{"compound": "Mg2TiFe3O8", "space_group": "C2/c", "method": "PBE+U", "enthalpy of formation [eV atom⁻¹]": -2.46}